DFT results

[DFT-r2SCAN] LaMg₂Al₂ (space group #139): abs(CQ) for Mg = 3.83 MHz, highest zero-field quadrupole resonance frequency of the Mg nuclei = 1.15 MHz, Vzz(Al) = -0.21 ×10²¹ V/m², Al quadrupolar asymmetry parameter ηQ = 0.00, abs(CQ) for Al = 0.753 MHz, highest zero-field quadrupole resonance frequency of the Al nuclei = 0.226 MHz